When cubic Pd3VSe4 in P-43m, cubic is calculated with r²SCAN+rVV10, the magnetic moment is 0.14 μB/atom.